With r2SCAN+D3(BJ), we obtain for Ca2HfZrO6 (C2/m) an E_f of -3.62 eV per atom.